First-principles data

ferroelectric orthorhombic hafnium oxide, Mg dopant on a Hf site complexed with a Zr dopant on a Hf site (Mg_Hf–Zr_Hf), ground-state structure at each charge state q
functional: DFT-HSE06
remark: not checked against measurements
relaxation volume of the defect with charge 0: 3.0 Å3
strain derivative of the formation energy in charge state 0 under tensile biaxial strain in the (001) plane: 14 meV/%
∂E_form/∂ε for [100] uniaxial loading with free lateral relaxation, tensile strain positive, charge 0: 50 meV/%

OsAl [Pm-3m], N in an interstitial position complexed with an Os vacancy (N_i–V_Os)
functional: DFT-r2SCAN
ΔV_rel, 216-site supercell: 5.2 Å3
d_min(defect–Al): 1.82 Å
offset of the N atom from the centre of the vacant lattice site: 2.19 Å
Bader charge of the N defect atom: -1.77 e

monoclinic gallium oxide, Li dopant on a Ga site complexed with a S dopant on an O site (Li_Ga–S_O), ground-state structure at each charge state q
functional: DFT-r2SCAN
remark: not checked against measurements
ΔV_rel (q = -2, EF = EV): 11.1 Å3
Ω_rel for q = -2 with EF at the conduction-band minimum: -3.3 Å3
rate of change of the formation energy with equibiaxial tensile strain in (001), charge -2, Fermi level at the top of the valence band: -128 meV/%
slope of defect formation energy vs. tensile strain, uniaxial stress along [100], charge -2, Fermi level at the valence band edge: -9 meV/%

4H-silicon carbide, Ti dopant on a Si site complexed with a C vacancy (Ti_Si–V_C), ground-state structure at each charge state q
functional: DFT-r2SCAN
remark: not checked against measurements
ΔV_rel (q = +1, EF = EV): 1.2 Å3
Ω_rel for q = +1 with EF at the conduction-band minimum: 1.5 Å3
rate of change of the formation energy with equibiaxial tensile strain in (001), charge +1, Fermi level at the top of the valence band: -62 meV/%
minimum ∂E_form/∂ε over orientations, uniaxial tension along [100] with lateral relaxation, charge state +1, Fermi level at Ev: -48 meV/%
max ∂E_form/∂ε for [100] uniaxial stress, tension positive, maximum taken over orientations, charge state q = +1, εF = VBM: 21 meV/%

Ru2Si [Pnma], N substituting for Si in an off-center position
functional: DFT-r2SCAN
ΔV_rel, 192-site supercell: -0.3 Å3
d_min(defect–Ru): 1.98 Å
N defect-atom offset from the site center, Δr: 1.28 Å

zinc-blende ZnS [F-43m], Co dopant on a Zn site (Co_Zn), ground-state structure at each charge state q
functional: DD-r2SCAN
remark: not checked against measurements
relaxation volume of the defect with charge 0: -0.5 Å3
strain derivative of the formation energy in charge state 0 under tensile biaxial strain in the (001) plane: 2 meV/%
∂E_form/∂ε for [110] uniaxial loading with free lateral relaxation, tensile strain positive, charge 0: 1 meV/%

diniobium nitride [P-31m], C in an interstitial position (C_i), ground-state site, C displaces host N from its site, 6-fold Nb coordination, ejected N off the lattice
functional: DFT-r2SCAN
remark: rough, from a coarse k-mesh
Ω_rel: 4.1 Å3

rutile SnO2 [P42/mnm], Hf on Sn's site next to a vacancy of Sn, in the lowest form on its migration path
functional: DFT-HSE06
remark: depends on the cell's size; not checked against measurements
ΔV_rel (q = -4, EF = EV): 14.6 Å3
Ω_rel for q = -4 with EF at the conduction-band minimum: -20.6 Å3

MgO [Fm-3m], Ga on Mg's site next to Ti on Mg's site, in its lowest form at each charge
functional: DFT-HSE06
remark: not checked against measurements
ΔV_rel (q = -1, EF = EV): 16.4 Å3
Ω_rel for q = -1 with EF at the conduction-band minimum: 6.1 Å3

Si2N2O [Cmc21], Al on Si's site next to P on Si's site, in its lowest form at each charge
functional: DFT-HSE06
remark: not checked against measurements
relaxation volume of the defect with charge 0: 1.6 Å3
strain derivative of the formation energy in charge state 0 under tensile biaxial strain in the (001) plane: -34 meV/%
∂E_form/∂ε for [100] uniaxial loading with free lateral relaxation, tensile strain positive, charge 0: -22 meV/%

gallium phosphide, Ti in an interstitial position (Ti_i), ground-state configuration along the migration path
functional: DFT-HSE06
remark: not checked against measurements
ΔV_rel (q = +1, EF = EV): 11.8 Å3
Ω_rel for q = +1 with EF at the conduction-band minimum: 8.6 Å3

α-alumina, Cl dopant on an O site complexed with a Zn dopant on an Al site (Cl_O–Zn_Al), ground-state structure at each charge state q
functional: DD-r2SCAN
remark: not checked against measurements
relaxation volume of the defect with charge 0: 15.8 Å3
strain derivative of the formation energy in charge state 0 under tensile biaxial strain in the (001) plane: -443 meV/%
rate of change of the formation energy with uniaxial-stress tensile strain along [100], q = 0, lowest value over orientations: -169 meV/%
strain derivative of the defect formation energy for uniaxial stress along [100] (tensile strain positive), charge state 0, maximum over defect orientations: -134 meV/%

cubic scandium oxide [Ia-3], Al dopant on a Sc site complexed with a Sc vacancy (Al_Sc–V_Sc), ground-state configuration along the migration path
functional: DFT-PBEsol
remark: a rival form or path lies close; the pair may not be bound; not checked against measurements
ΔV_rel (q = -3, EF = EV): 2.5 Å3
Ω_rel for q = -3 with EF at the conduction-band minimum: -0.4 Å3

cadmium telluride, Te vacancy complexed with H in an interstitial position (V_Te–H_i), ground-state structure at each charge state q
functional: DFT-HSE06
remark: not checked against measurements
ΔV_rel (q = -1, EF = EV): -38.4 Å3
Ω_rel for q = -1 with EF at the conduction-band minimum: -52.1 Å3
minimum dE_f/dε over defect orientations for biaxial tensile strain in the (001) plane, q = -1, EF at the VBM: 23 meV/%
maximum dE_f/dε over defect orientations for biaxial tensile strain in the (001) plane, q = -1, EF at the VBM: 154 meV/%
minimum ∂E_form/∂ε over orientations, uniaxial tension along [110] with lateral relaxation, charge state -1, Fermi level at Ev: 11 meV/%
max ∂E_form/∂ε for [110] uniaxial stress, tension positive, maximum taken over orientations, charge state q = -1, εF = VBM: 79 meV/%

gallium arsenide, C dopant on an As site complexed with a Ga-on-As antisite defect (C_As–Ga_As), ground-state structure at each charge state q
functional: DFT-r2SCAN
remark: the spin is unsure
ΔV_rel (q = -1, EF = EV): -23.9 Å3
Ω_rel for q = -1 with EF at the conduction-band minimum: -41.6 Å3
minimum dE_f/dε over defect orientations for biaxial tensile strain in the (001) plane, q = -1, EF at the VBM: 40 meV/%
maximum dE_f/dε over defect orientations for biaxial tensile strain in the (001) plane, q = -1, EF at the VBM: 166 meV/%
minimum ∂E_form/∂ε over orientations, uniaxial tension along [110] with lateral relaxation, charge state -1, Fermi level at Ev: 34 meV/%
max ∂E_form/∂ε for [110] uniaxial stress, tension positive, maximum taken over orientations, charge state q = -1, εF = VBM: 114 meV/%

cobalt monosilicide [P213], He in an interstitial position (He_i), another low-energy site, He with 3 Si and 4 Co neighbors, 1.66 Å from the nearest ideal Si lattice position
functional: DFT-r2SCAN
remark: rough, from a coarse k-mesh
Ω_rel: 7.8 Å3

niobium [Im-3m], Cl in an interstitial position (Cl_i), most stable position, Cl coordination: 6 Nb
functional: DFT-r2SCAN
remark: rough, from a coarse k-mesh
Ω_rel: 20.5 Å3

cubic yttrium oxide [Ia-3], Al dopant on an Y site complexed with an O vacancy (Al_Y–V_O), ground-state structure at each charge state q
functional: DFT-r2SCAN
remark: not checked against measurements
ΔV_rel (q = +1, EF = EV): -14.3 Å3
Ω_rel for q = +1 with EF at the conduction-band minimum: -10.0 Å3

beta-silicon nitride, Fe dopant on a Si site (Fe_Si), ground-state structure at each charge state q
functional: DD-r2SCAN
remark: not checked against measurements
ΔV_rel (q = -1, EF = EV): 7.8 Å3
Ω_rel for q = -1 with EF at the conduction-band minimum: 5.6 Å3

silicon, substitutional Au complexed with O in an interstitial position (Au_Si–O_i), ground-state structure at each charge state q
functional: DD-r2SCAN
ΔV_rel (q = -1, EF = EV): 13.0 Å3
Ω_rel for q = -1 with EF at the conduction-band minimum: 15.7 Å3
minimum dE_f/dε over defect orientations for biaxial tensile strain in the (001) plane, q = -1, EF at the VBM: -140 meV/%
maximum dE_f/dε over defect orientations for biaxial tensile strain in the (001) plane, q = -1, EF at the VBM: -24 meV/%
minimum ∂E_form/∂ε over orientations, uniaxial tension along [110] with lateral relaxation, charge state -1, Fermi level at Ev: -132 meV/%
max ∂E_form/∂ε for [110] uniaxial stress, tension positive, maximum taken over orientations, charge state q = -1, εF = VBM: 31 meV/%

aluminum nitride, Ga dopant on an Al site complexed with a S dopant on a N site (Ga_Al–S_N), ground-state structure at each charge state q
functional: DFT-HSE06
remark: not checked against measurements
ΔV_rel (q = +1, EF = EV): 13.8 Å3
Ω_rel for q = +1 with EF at the conduction-band minimum: 20.8 Å3
rate of change of the formation energy with equibiaxial tensile strain in (001), charge +1, Fermi level at the top of the valence band: -162 meV/%
minimum ∂E_form/∂ε over orientations, uniaxial tension along [100] with lateral relaxation, charge state +1, Fermi level at Ev: -62 meV/%
max ∂E_form/∂ε for [100] uniaxial stress, tension positive, maximum taken over orientations, charge state q = +1, εF = VBM: -55 meV/%

tungsten, Zr-vacancy complex (Zr_W–V_W), ground-state configuration along the migration path
functional: RPBE
remark: the same calculation in PBEsol missed its lab check
Ω_rel: -0.7 Å3

tetragonal germanium dioxide, Pd in an interstitial position (Pd_i), ground-state configuration along the migration path
functional: DFT-r2SCAN
remark: not checked against measurements
ΔV_rel (q = +2, EF = EV): 21.9 Å3
Ω_rel for q = +2 with EF at the conduction-band minimum: 38.4 Å3

Ti2AlC [P63/mmc], He interstitial migration, at the highest-energy saddle point for 3D diffusion, He coordinated by 2 Ti and 2 C
functional: DFT-r2SCAN
remark: rough, from a coarse k-mesh
Ω_rel: 5.4 Å3

platinum silicide [Pnma], O at a vacancy of Pt near Pt on Si's site
functional: DFT-PBEsol
remark: the crystal distorts easily, so it may depend on the cell; may depend on the cell's size
ΔV_rel, 192-site supercell: -0.6 Å3
d_min(defect–Si): 1.73 Å
Bader charge of the O defect atom: -1.72 e

zinc telluride, Cl dopant on a Te site complexed with H in an interstitial position (Cl_Te–H_i), ground-state structure at each charge state q
functional: DFT-r2SCAN
remark: the pair may not be bound; not checked against measurements
ΔV_rel (q = +2, EF = EV): 26.6 Å3
Ω_rel for q = +2 with EF at the conduction-band minimum: 59.0 Å3
minimum dE_f/dε over defect orientations for biaxial tensile strain in the (001) plane, q = +2, EF at the VBM: -76 meV/%
maximum dE_f/dε over defect orientations for biaxial tensile strain in the (001) plane, q = +2, EF at the VBM: -74 meV/%
minimum ∂E_form/∂ε over orientations, uniaxial tension along [110] with lateral relaxation, charge state +2, Fermi level at Ev: -45 meV/%
max ∂E_form/∂ε for [110] uniaxial stress, tension positive, maximum taken over orientations, charge state q = +2, εF = VBM: -31 meV/%

gallium nitride, B dopant on a Ga site complexed with a Cd dopant on a Ga site (B_Ga–Cd_Ga), ground-state structure at each charge state q
functional: HSEsol
remark: not checked against measurements
relaxation volume of the defect with charge 0: -4.7 Å3
strain derivative of the formation energy in charge state 0 under tensile biaxial strain in the (001) plane: 96 meV/%
rate of change of the formation energy with uniaxial-stress tensile strain along [100], q = 0, lowest value over orientations: 14 meV/%
strain derivative of the defect formation energy for uniaxial stress along [100] (tensile strain positive), charge state 0, maximum over defect orientations: 61 meV/%

CuAu-I ordered InGaAs2, Sn dopant on an In site complexed with an In vacancy (Sn_In–V_In), ordered alloy, lowest-energy configuration for each charge state
functional: DD-r2SCAN
remark: the spin is unsure; not checked against measurements
relaxation volume of the defect with charge 0: -21.6 Å3
strain derivative of the formation energy in charge state 0 under tensile biaxial strain in the (001) plane: 158 meV/%
minimum strain derivative of the defect formation energy over orientations, uniaxial tension along [100] of the tetragonal cell, charge state 0: 56 meV/%
maximum strain derivative of the defect formation energy over orientations, uniaxial tension along [100] of the tetragonal cell, charge state 0: 99 meV/%

zircon (ZrSiO4), La dopant on a Zr site complexed with H in an interstitial position (La_Zr–H_i), ground-state structure at each charge state q
functional: DD-r2SCAN
remark: not checked against measurements
relaxation volume of the defect with charge 0: 18.9 Å3
strain derivative of the formation energy in charge state 0 under tensile biaxial strain in the (001) plane: -405 meV/%
rate of change of the formation energy with uniaxial-stress tensile strain along [100], q = 0, lowest value over orientations: -228 meV/%
strain derivative of the defect formation energy for uniaxial stress along [100] (tensile strain positive), charge state 0, maximum over defect orientations: -157 meV/%

Al6Re [Cmcm], O in an interstitial position complexed with an Al vacancy (O_i–V_Al), vacancy on the 8f Al site, in a hole beside the vacant site
functional: DFT-r2SCAN
ΔV_rel, 224-site supercell: 2.5 Å3
d_min(defect–Al): 1.86 Å
offset of the O atom from the centre of the vacant lattice site: 3.09 Å

c-boron arsenide, As-on-B antisite defect complexed with a C dopant on an As site (As_B–C_As), ground-state structure at each charge state q
functional: DFT-HSE06
remark: not checked against measurements
ΔV_rel (q = -1, EF = EV): 0.7 Å3
Ω_rel for q = -1 with EF at the conduction-band minimum: 1.8 Å3
rate of change of the formation energy with equibiaxial tensile strain in (001), charge -1, Fermi level at the top of the valence band: -10 meV/%
minimum ∂E_form/∂ε over orientations, uniaxial tension along [110] with lateral relaxation, charge state -1, Fermi level at Ev: -62 meV/%
max ∂E_form/∂ε for [110] uniaxial stress, tension positive, maximum taken over orientations, charge state q = -1, εF = VBM: 53 meV/%

Ta2C [P-3m1], Cl migration by the interstitial mechanism, at rest Cl takes a site of C and pushes that atom out, at the highest saddle for diffusion in three dimensions, Cl next to 6 Ta and 1 C, host C displaced off the lattice sites
functional: DFT-r2SCAN
remark: rough, from a coarse k-mesh
Ω_rel: 17.7 Å3